{"formula": "YCoRuGa2", "sg": "I-4m2", "xc": "r2SCAN meta-GGA", "plasma energy ħω_p [eV]": 2.19, "v_F,rms [×10⁵ m/s]": 3.04, "resistivity–mean free path product (ρλ) [×10⁻¹⁶ Ω m²]": 33.3, "lowest Drude plasma frequency [eV]": 1.52, "largest intraband plasma frequency [eV]": 2.46, "ρ × λ (best axis) [×10⁻¹⁶ Ω m²]": 26.8}
{"formula": "Mo3Mn3C", "sg": "Fd-3m", "xc": "r2SCAN meta-GGA", "plasma energy ħω_p [eV]": 1.84, "v_F,rms [×10⁵ m/s]": 1.84, "resistivity–mean free path product (ρλ) [×10⁻¹⁶ Ω m²]": 30.3, "degree of spin polarization of the current [%]": -14}
{"formula": "Hf2Nb4Al3C3", "sg": "C2/c", "xc": "r2SCAN meta-GGA", "plasma energy ħω_p [eV]": 3.03, "v_F,rms [×10⁵ m/s]": 4.02, "resistivity–mean free path product (ρλ) [×10⁻¹⁶ Ω m²]": 23.2, "lowest Drude plasma frequency [eV]": 2.00, "largest intraband plasma frequency [eV]": 3.51, "ρ × λ (best axis) [×10⁻¹⁶ Ω m²]": 18.4}
{"formula": "Ni4CuZn7", "sg": "P-1", "xc": "r2SCAN meta-GGA", "plasma energy ħω_p [eV]": 5.55, "v_F,rms [×10⁵ m/s]": 5.92, "resistivity–mean free path product (ρλ) [×10⁻¹⁶ Ω m²]": 10.0, "lowest Drude plasma frequency [eV]": 4.73, "largest intraband plasma frequency [eV]": 6.00, "ρ × λ (best axis) [×10⁻¹⁶ Ω m²]": 8.70}
{"formula": "TaPt", "sg": "P4/mmm", "xc": "r2SCAN meta-GGA", "plasma energy ħω_p [eV]": 6.58, "v_F,rms [×10⁵ m/s]": 7.31, "resistivity–mean free path product (ρλ) [×10⁻¹⁶ Ω m²]": 8.80, "lowest Drude plasma frequency [eV]": 6.23, "largest intraband plasma frequency [eV]": 6.74, "ρ × λ (best axis) [×10⁻¹⁶ Ω m²]": 8.37}
{"formula": "Ba6MgAl", "sg": "I4/mmm", "xc": "r2SCAN meta-GGA", "plasma energy ħω_p [eV]": 1.22, "v_F,rms [×10⁵ m/s]": 2.28, "resistivity–mean free path product (ρλ) [×10⁻¹⁶ Ω m²]": 82.1, "lowest Drude plasma frequency [eV]": 0.59, "largest intraband plasma frequency [eV]": 1.43, "ρ × λ (best axis) [×10⁻¹⁶ Ω m²]": 61.2}
{"formula": "NpRh2Ge2", "sg": "I4/mmm", "xc": "r2SCAN meta-GGA", "plasma energy ħω_p [eV]": 3.72, "v_F,rms [×10⁵ m/s]": 4.66, "resistivity–mean free path product (ρλ) [×10⁻¹⁶ Ω m²]": 17.8, "lowest Drude plasma frequency [eV]": 3.05, "largest intraband plasma frequency [eV]": 4.78, "ρ × λ (best axis) [×10⁻¹⁶ Ω m²]": 11.4}
{"formula": "ZrTiGe", "sg": "P-62m", "xc": "r2SCAN meta-GGA", "plasma energy ħω_p [eV]": 2.60, "v_F,rms [×10⁵ m/s]": 2.93, "resistivity–mean free path product (ρλ) [×10⁻¹⁶ Ω m²]": 22.6, "lowest Drude plasma frequency [eV]": 1.73, "largest intraband plasma frequency [eV]": 3.77, "ρ × λ (best axis) [×10⁻¹⁶ Ω m²]": 10.5}
{"formula": "SrPdAsO6", "sg": "P312", "xc": "r2SCAN meta-GGA", "plasma energy ħω_p [eV]": 0.62, "v_F,rms [×10⁵ m/s]": 0.82, "resistivity–mean free path product (ρλ) [×10⁻¹⁶ Ω m²]": 113, "lowest Drude plasma frequency [eV]": 0.50, "largest intraband plasma frequency [eV]": 0.67, "ρ × λ (best axis) [×10⁻¹⁶ Ω m²]": 101}
{"formula": "BaSi", "sg": "Cmcm", "xc": "r2SCAN meta-GGA", "plasma energy ħω_p [eV]": 1.81, "v_F,rms [×10⁵ m/s]": 3.24, "resistivity–mean free path product (ρλ) [×10⁻¹⁶ Ω m²]": 52.6, "lowest Drude plasma frequency [eV]": 1.35, "largest intraband plasma frequency [eV]": 2.12, "ρ × λ (best axis) [×10⁻¹⁶ Ω m²]": 37.8}
{"formula": "VAlB", "sg": "Cmcm", "xc": "r2SCAN meta-GGA", "plasma energy ħω_p [eV]": 3.97, "v_F,rms [×10⁵ m/s]": 3.52, "resistivity–mean free path product (ρλ) [×10⁻¹⁶ Ω m²]": 12.9, "lowest Drude plasma frequency [eV]": 1.88, "largest intraband plasma frequency [eV]": 5.32, "ρ × λ (best axis) [×10⁻¹⁶ Ω m²]": 7.62}
{"formula": "CaAuSb", "sg": "R3m", "xc": "r2SCAN+rVV10", "plasma energy ħω_p [eV]": 1.79, "v_F,rms [×10⁵ m/s]": 4.18, "resistivity–mean free path product (ρλ) [×10⁻¹⁶ Ω m²]": 68.6, "lowest Drude plasma frequency [eV]": 1.41, "largest intraband plasma frequency [eV]": 1.95, "ρ × λ (best axis) [×10⁻¹⁶ Ω m²]": 59.9}
{"formula": "Sr2Ag3Ga5", "sg": "P-4m2", "xc": "r2SCAN meta-GGA", "plasma energy ħω_p [eV]": 5.19, "v_F,rms [×10⁵ m/s]": 7.99, "resistivity–mean free path product (ρλ) [×10⁻¹⁶ Ω m²]": 15.3, "lowest Drude plasma frequency [eV]": 3.34, "largest intraband plasma frequency [eV]": 5.90, "ρ × λ (best axis) [×10⁻¹⁶ Ω m²]": 12.1}
{"formula": "La2Zn4Ga3Ge", "sg": "P-4m2", "xc": "r2SCAN meta-GGA", "plasma energy ħω_p [eV]": 3.98, "v_F,rms [×10⁵ m/s]": 6.33, "resistivity–mean free path product (ρλ) [×10⁻¹⁶ Ω m²]": 21.4, "lowest Drude plasma frequency [eV]": 3.27, "largest intraband plasma frequency [eV]": 4.30, "ρ × λ (best axis) [×10⁻¹⁶ Ω m²]": 19.3}
{"formula": "La6Sn2AsSe3", "sg": "C2/m", "xc": "r2SCAN+rVV10", "plasma energy ħω_p [eV]": 2.48, "v_F,rms [×10⁵ m/s]": 5.26, "resistivity–mean free path product (ρλ) [×10⁻¹⁶ Ω m²]": 43.2, "lowest Drude plasma frequency [eV]": 2.23, "largest intraband plasma frequency [eV]": 2.65, "ρ × λ (best axis) [×10⁻¹⁶ Ω m²]": 36.9}
{"formula": "Ni2CuSb", "sg": "Fm-3m", "xc": "r2SCAN meta-GGA", "plasma energy ħω_p [eV]": 6.67, "v_F,rms [×10⁵ m/s]": 6.91, "resistivity–mean free path product (ρλ) [×10⁻¹⁶ Ω m²]": 7.63}
{"formula": "Mg2Ir6B", "sg": "Fm-3m", "xc": "r2SCAN meta-GGA", "plasma energy ħω_p [eV]": 4.56, "v_F,rms [×10⁵ m/s]": 3.97, "resistivity–mean free path product (ρλ) [×10⁻¹⁶ Ω m²]": 10.2}
{"formula": "Sr3Ir2In2", "sg": "Pbcm", "xc": "r2SCAN meta-GGA", "plasma energy ħω_p [eV]": 1.71, "v_F,rms [×10⁵ m/s]": 2.94, "resistivity–mean free path product (ρλ) [×10⁻¹⁶ Ω m²]": 52.5, "lowest Drude plasma frequency [eV]": 1.51, "largest intraband plasma frequency [eV]": 1.94, "ρ × λ (best axis) [×10⁻¹⁶ Ω m²]": 42.1}
{"formula": "Ta2NiPd6", "sg": "Fmmm", "xc": "r2SCAN meta-GGA", "plasma energy ħω_p [eV]": 3.03, "v_F,rms [×10⁵ m/s]": 2.74, "resistivity–mean free path product (ρλ) [×10⁻¹⁶ Ω m²]": 16.3, "lowest Drude plasma frequency [eV]": 2.51, "largest intraband plasma frequency [eV]": 3.44, "ρ × λ (best axis) [×10⁻¹⁶ Ω m²]": 12.6}
{"formula": "Hf4C3As", "sg": "P63/mmc", "xc": "r2SCAN meta-GGA", "plasma energy ħω_p [eV]": 4.11, "v_F,rms [×10⁵ m/s]": 6.79, "resistivity–mean free path product (ρλ) [×10⁻¹⁶ Ω m²]": 20.1, "lowest Drude plasma frequency [eV]": 1.93, "largest intraband plasma frequency [eV]": 4.85, "ρ × λ (best axis) [×10⁻¹⁶ Ω m²]": 14.4}
{"formula": "FePd15Sn4", "sg": "P4/mmm", "xc": "r2SCAN meta-GGA", "plasma energy ħω_p [eV]": 2.42, "v_F,rms [×10⁵ m/s]": 2.97, "resistivity–mean free path product (ρλ) [×10⁻¹⁶ Ω m²]": 29.6, "lowest Drude plasma frequency [eV]": 2.00, "largest intraband plasma frequency [eV]": 2.61, "ρ × λ (best axis) [×10⁻¹⁶ Ω m²]": 25.8}
{"formula": "Nb5Co4P4", "sg": "I4/m", "xc": "r2SCAN meta-GGA", "plasma energy ħω_p [eV]": 2.24, "v_F,rms [×10⁵ m/s]": 2.33, "resistivity–mean free path product (ρλ) [×10⁻¹⁶ Ω m²]": 25.0, "lowest Drude plasma frequency [eV]": 2.12, "largest intraband plasma frequency [eV]": 2.46, "ρ × λ (best axis) [×10⁻¹⁶ Ω m²]": 20.2}
{"formula": "Sr3Al2Si2", "sg": "Immm", "xc": "r2SCAN meta-GGA", "plasma energy ħω_p [eV]": 2.33, "v_F,rms [×10⁵ m/s]": 4.62, "resistivity–mean free path product (ρλ) [×10⁻¹⁶ Ω m²]": 43.4, "lowest Drude plasma frequency [eV]": 0.74, "largest intraband plasma frequency [eV]": 3.03, "ρ × λ (best axis) [×10⁻¹⁶ Ω m²]": 24.5}
{"formula": "BaMgZnIn2", "sg": "I-4m2", "xc": "r2SCAN meta-GGA", "plasma energy ħω_p [eV]": 4.75, "v_F,rms [×10⁵ m/s]": 7.76, "resistivity–mean free path product (ρλ) [×10⁻¹⁶ Ω m²]": 17.5, "lowest Drude plasma frequency [eV]": 4.58, "largest intraband plasma frequency [eV]": 5.08, "ρ × λ (best axis) [×10⁻¹⁶ Ω m²]": 16.6}